Computed values

[vdW-DF2] LiSbS [#11] (remark: without LO-TO splitting): highest Γ-point phonon frequency = 343 cm^-1
[vdW-DF3-opt1] strontium trisulfide (SrS3) [#41], +2.4% biaxial strain in (001), no Poisson relaxation: harmonic mean of the directional hole effective masses = 0.773 m_0
[DD-r²SCANH] K2SnAs2 [#72]: calculated direct gap Eg,dir = 2.126 eV
[M06-SX] C3H6N10Se3 [#1], under 2 GPa: calculated E_gap = 0.98 eV
[PBEsol] Sc6CuTeSe [#174]: density of states within about 0.4 eV of the Fermi energy = 1.117 states/eV per atom
[PET-OMat-S (machine-learned potential)] ZnCdTe2 [#115], ε_[110] = -3%, uniaxial: energy relative to the unstrained structure = 2.528 meV/atom, uniaxial stress (+ tensile, − compressive) = -0.793 GPa
[r²SCAN] Na2CoS2 [#72]: ΔHf = -0.98 eV/atom
[r²SCAN] Na2Zn2BiAs [P-4m2]: calculated E_gap = 0.00 eV
[SevenNet-0 (machine-learned potential)] BaCaZn4As4 [#65]: wavenumber of the lowest-lying optical phonon at the Brillouin zone centre (negative if imaginary) = -52.96 cm^-1
[LDA] In5GaN3As3 [#8]: calculated E_gap = 0.00 eV
[PBEsol] Cu12Zn3Sn [#123], under 4 GPa: density of states within about 0.4 eV of the Fermi energy = 0.281 states/eV per atom
[PBEsol] PrMnTiSn2 [#119] (remark: doubtful): mass per unit volume = 7.305 g/cc, mean distance to the closest neighbouring atom = 2.817 angstrom, a = 4.167 angstrom, lattice parameter c = 12.60 angstrom, mean bond length between the Pr site and its 16 nearest neighbours = 3.525 angstrom
[HSE06] BeZnHg3Te5 [Pm], -1% biaxial strain in the (001) plane: distance from Hg to its farthest first-shell neighbor = 2.813 angstrom, (001) out-of-plane strain = 0.684 %
[PET-OMat-S (machine-learned potential)] MnNi10 [#12]: wavenumber of the lowest-lying optical phonon at the Brillouin zone centre (negative if imaginary) = 149.2 cm^-1
[r²SCAN] NaGaTe2 [I4/mcm]: arithmetic mean of the Voigt and Reuss shear moduli = 7.28 GPa, VRH-averaged elastic modulus E = 19.84 GPa, single-crystal elastic constant C11 = 28.17 GPa, single-crystal elastic constant C12 = 27.58 GPa, single-crystal elastic constant C13 = 8.47 GPa
[r²SCAN] GdOH [#166], +3% isotropic strain within the (0001) plane: electron effective mass = 0.74 m_0
[PBEsol] Zr4C2SbS [#187]: wavenumber of the lowest-lying optical phonon at the Brillouin zone centre (negative if imaginary) = 91.60 cm^-1
[EAM (force field)] Ta2Mo5 [#166]: wavenumber of the lowest-lying optical phonon at the Brillouin zone centre (negative if imaginary) = 117.2 cm^-1
[r²SCAN+D3(BJ)] Bi2SbTe3 [#164], ε_[0001] = -1.5%, uniaxial: average strain perpendicular to the loading direction = 0.354 %
[HSE06] Cd7STe6 [#160], +1% biaxial strain in (0001), no Poisson relaxation: mean distance to the closest neighbouring atom = 2.794 angstrom, minimum first-shell distance around S = 2.561 angstrom, distance from S to its farthest first-shell neighbor = 2.738 angstrom
[HSE06] CaCoF5 [#12], -1% isotropic strain within the (001) plane: calculated E_gap = 4.43 eV
[r²SCAN] Ga3AlN3P [#44], ordering with Cm symmetry, 42% of pairs unlike: volume = 13.2 Å³ per atom
[r²SCAN] SrPdCu4 [P-6m2], +1.5% biaxial strain in the (0001) plane, other dimensions held (remark: doubtful: the k-mesh, or the interpolation on it, may be too coarse): density of states within about 0.2 eV of the Fermi energy = 0.290 states/eV per atom
[r²SCAN+rVV10] TiVPtS6 [#8], -2% isotropic strain within the (010) plane: calculated E_gap = 0.00 eV
[r²SCAN] Fe11Si [#65], without spin polarization: volume = 10.2 Å³ per atom
[r²SCAN] TiMo5Ir2 [P-4m2], +1.5% uniaxial strain along [100]: calculated E_gap = 0.00 eV
[LDA] W3VS6Se2 [#156]: density of states within about 0.4 eV of the Fermi energy = 0.206 states/eV per atom, spin polarization near EF = -4.70 %, largest atomic spin magnetic moment = 0.459 Bohr magnetons
[rev-vdW-DF2] As2SSe2 [R-3m]: calculated E_gap = 0.30 eV; vs observed: As2SSe2 (amorphous): optical gap = 1.62 eV (298 K, photon energy where absorption coefficient is about 8 cm-1, optical transmission)
[HSE06] Mn2Co3Pt2Ni [#119]: density of states within about 0.2 eV of the Fermi energy = 0.349 states/eV per atom, spin polarization near EF = -44.96 %, largest atomic spin magnetic moment = 3.946 Bohr magnetons
[r²SCAN] Ta3Nb7 [#12]: a = 13.63 angstrom, cell parameter along the b axis = 4.667 angstrom, lattice parameter c = 5.725 angstrom, mass per unit volume = 11.00 g/cc, mean distance to the closest neighbouring atom = 2.847 angstrom, angle β between the conventional lattice vectors a and c = 98.26 degrees
[HSE06] Ir3Se2Te4 [#12], ε_[100] = -0.75%, uniaxial: calculated E_gap = 0.00 eV
[LDA] C6H6BrN [#11], under 6 GPa (remark: doubtful): harmonic mean of the directional hole effective masses = 2.551 m_0